Calculated properties

Fe replacing Ga near the interface of an amorphous Al2O3 layer on amorphous InGa3Zn2O8, distance to interface 1 = 0.4 Å, in a-InGa3Zn2O8, O coordination number 4 / HISS (remark: one site in one model; the glass itself may hold the carrier) / E(0/-1) − EV, with EV of amorphous InGa3Zn2O8: 3.50 eV